Calculated properties

formula	space group	theory	result
Pd2CsCl8	P2/m	r2SCAN+rVV10	5p orbital population per Cs atom (occupied states) 6.0; normalized first moment of the occupied Cs 5p projected density of states about EF -6.30 eV; 4d orbital population per Pd atom (occupied states) 8.4; normalized first moment of the occupied Pd 4d projected density of states about EF -3.39 eV; 3p orbital population per Cl atom (occupied states) 5.3; normalized first moment of the occupied Cl 3p projected density of states about EF -2.08 eV
La2Ca3Si4	Pnma	DFT (r2SCAN)	5d orbital population per La atom (occupied states) 2.1; occupied La 5d band centre relative to the VBM -1.99 eV; 4f orbital population per La atom (occupied states) 0.2; occupied La 4f band centre relative to the VBM -1.22 eV; 3p orbital population per Si atom (occupied states) 3.5; occupied Si 3p band centre relative to the VBM -1.79 eV
ZnIr2Mn	Fm-3m	DFT (r2SCAN)	3d orbital population per Mn atom (occupied states) 5.5; normalized first moment of the occupied Mn 3d projected density of states about EF -2.92 eV; 5d orbital population per Ir atom (occupied states) 8.2; normalized first moment of the occupied Ir 5d projected density of states about EF -2.99 eV; 3d orbital population per Zn atom (occupied states) 9.9; normalized first moment of the occupied Zn 3d projected density of states about EF -7.13 eV
Ba2B2O5	P21/c	DFT (r2SCAN)	5p orbital population per Ba atom (occupied states) 5.9; occupied Ba 5p band centre relative to the VBM -10.44 eV; 2p orbital population per B atom (occupied states) 1.1; occupied B 2p band centre relative to the VBM -4.09 eV; 2p orbital population per O atom (occupied states) 5.1; occupied O 2p band centre relative to the VBM -2.30 eV
VO2(M2)	C2/m	r2SCAN+U	3d orbital population per V atom (occupied states) 2.9; occupied V 3d band centre relative to the VBM -3.46 eV; 2p orbital population per O atom (occupied states) 4.9; occupied O 2p band centre relative to the VBM -3.84 eV
AgRhZr4	Cmmm	DFT (r2SCAN)	4d orbital population per Zr atom (occupied states) 3.1; normalized first moment of the occupied Zr 4d projected density of states about EF -1.64 eV; 4d orbital population per Rh atom (occupied states) 8.3; normalized first moment of the occupied Rh 4d projected density of states about EF -2.83 eV; 4d orbital population per Ag atom (occupied states) 9.7; normalized first moment of the occupied Ag 4d projected density of states about EF -5.75 eV
PtNi2Co2	C2/m	DFT (r2SCAN)	3d orbital population per Co atom (occupied states) 7.7; normalized first moment of the occupied Co 3d projected density of states about EF -2.88 eV; 3d orbital population per Ni atom (occupied states) 8.8; normalized first moment of the occupied Ni 3d projected density of states about EF -2.27 eV; 5d orbital population per Pt atom (occupied states) 9.0; normalized first moment of the occupied Pt 5d projected density of states about EF -4.16 eV
Ir2CuGe	Fm-3m	DFT (r2SCAN)	5d orbital population per Ir atom (occupied states) 8.2; normalized first moment of the occupied Ir 5d projected density of states about EF -3.28 eV; 3d orbital population per Cu atom (occupied states) 9.7; normalized first moment of the occupied Cu 3d projected density of states about EF -2.78 eV; 4s orbital population per Ge atom (occupied states) 1.4; normalized first moment of the occupied Ge 4s projected density of states about EF -10.50 eV
CdLiFrS2	I-4m2	r2SCAN+rVV10	4d orbital population per Cd atom (occupied states) 10; occupied Cd 4d band centre relative to the VBM -7.58 eV; 3p orbital population per S atom (occupied states) 5.3; occupied S 3p band centre relative to the VBM -1.38 eV
PdPtGe4	Pnc2	DFT (r2SCAN)	4p orbital population per Ge atom (occupied states) 2.5; normalized first moment of the occupied Ge 4p projected density of states about EF -3.68 eV
PdRhSrSb2	P4/nmm	DFT (r2SCAN)	4d orbital population per Rh atom (occupied states) 8.6; normalized first moment of the occupied Rh 4d projected density of states about EF -2.62 eV; 4d orbital population per Pd atom (occupied states) 9.4; normalized first moment of the occupied Pd 4d projected density of states about EF -3.49 eV; 5s orbital population per Sb atom (occupied states) 1.7; normalized first moment of the occupied Sb 5s projected density of states about EF -9.92 eV
LaScMgGa	F-43m	DFT (r2SCAN)	5d orbital population per La atom (occupied states) 2.9; normalized first moment of the occupied La 5d projected density of states about EF -1.74 eV; 4f orbital population per La atom (occupied states) 0.2; normalized first moment of the occupied La 4f projected density of states about EF -0.88 eV; 3d orbital population per Sc atom (occupied states) 1.7; normalized first moment of the occupied Sc 3d projected density of states about EF -1.09 eV
BiLa3Pb4O14	C2	DFT (r2SCAN)	6s orbital population per Pb atom (occupied states) 0.9; occupied Pb 6s band centre relative to the VBM -6.77 eV; 6p orbital population per Pb atom (occupied states) 0.9; occupied Pb 6p band centre relative to the VBM -3.20 eV; 5d orbital population per La atom (occupied states) 1.1; occupied La 5d band centre relative to the VBM -2.22 eV
Ga2Cu3Y	P63/mmc	DFT (r2SCAN)	4d orbital population per Y atom (occupied states) 2.1; normalized first moment of the occupied Y 4d projected density of states about EF -2.19 eV; 3d orbital population per Cu atom (occupied states) 9.7; normalized first moment of the occupied Cu 3d projected density of states about EF -3.37 eV; 4s orbital population per Ga atom (occupied states) 1.3; normalized first moment of the occupied Ga 4s projected density of states about EF -6.78 eV
InZnPdHf	F-43m	DFT (r2SCAN)	5s orbital population per In atom (occupied states) 1.1; normalized first moment of the occupied In 5s projected density of states about EF -7.16 eV; 5p orbital population per In atom (occupied states) 2.8; normalized first moment of the occupied In 5p projected density of states about EF -3.76 eV
SrLaMgTaO6	F-43m	DFT (r2SCAN)	2p orbital population per O atom (occupied states) 5.1; occupied O 2p band centre relative to the VBM -2.03 eV
MoCaSr2O6	Pmmn	DFT (r2SCAN)	4d orbital population per Mo atom (occupied states) 3.3; occupied Mo 4d band centre relative to the VBM -4.34 eV; 2p orbital population per O atom (occupied states) 5.1; occupied O 2p band centre relative to the VBM -2.06 eV
Cu2Ba4Si21	Ama2	DFT (r2SCAN)	5p orbital population per Ba atom (occupied states) 6.0; normalized first moment of the occupied Ba 5p projected density of states about EF -14.49 eV; 3d orbital population per Cu atom (occupied states) 9.7; normalized first moment of the occupied Cu 3d projected density of states about EF -3.66 eV; 3p orbital population per Si atom (occupied states) 3.0; normalized first moment of the occupied Si 3p projected density of states about EF -4.25 eV
Ta2LaO6	C2/m	DFT (r2SCAN)	5d orbital population per La atom (occupied states) 1.0; normalized first moment of the occupied La 5d projected density of states about EF -6.17 eV; 4f orbital population per La atom (occupied states) 0.2; normalized first moment of the occupied La 4f projected density of states about EF -4.98 eV; 5d orbital population per Ta atom (occupied states) 2.5; normalized first moment of the occupied Ta 5d projected density of states about EF -6.53 eV
ZnPdLa4	F-43m	DFT (r2SCAN)	5d orbital population per La atom (occupied states) 2.3; normalized first moment of the occupied La 5d projected density of states about EF -1.32 eV; 4f orbital population per La atom (occupied states) 0.1; normalized first moment of the occupied La 4f projected density of states about EF -1.33 eV; 4d orbital population per Pd atom (occupied states) 9.1; normalized first moment of the occupied Pd 4d projected density of states about EF -3.76 eV
TbGa3	P63/mmc	DFT (r2SCAN)	5d orbital population per Tb atom (occupied states) 2.3; normalized first moment of the occupied Tb 5d projected density of states about EF -2.54 eV; 4s orbital population per Ga atom (occupied states) 1.1; normalized first moment of the occupied Ga 4s projected density of states about EF -6.20 eV; 4p orbital population per Ga atom (occupied states) 2.0; normalized first moment of the occupied Ga 4p projected density of states about EF -3.52 eV
AlGeS	R-3m	r2SCAN+rVV10	3p orbital population per Al atom (occupied states) 1.6; 4s orbital population per Ge atom (occupied states) 1.2; occupied Ge 4s band centre relative to the VBM -9.36 eV; 4p orbital population per Ge atom (occupied states) 2.9; occupied Ge 4p band centre relative to the VBM -3.61 eV; 3p orbital population per S atom (occupied states) 4.7
NH4SbO2	P21/c	r2SCAN+rVV10	5p orbital population per Sb atom (occupied states) 1.7; occupied Sb 5p band centre relative to the VBM -2.98 eV; 2p orbital population per O atom (occupied states) 5.0; occupied O 2p band centre relative to the VBM -2.36 eV
Bi2MnTe4	R-3m	r2SCAN+rVV10	6s orbital population per Bi atom (occupied states) 2.0; occupied Bi 6s band centre relative to the VBM -10.98 eV; 6p orbital population per Bi atom (occupied states) 2.6; 3d orbital population per Mn atom (occupied states) 5.4; occupied Mn 3d band centre relative to the VBM -3.48 eV; 5s orbital population per Te atom (occupied states) 1.9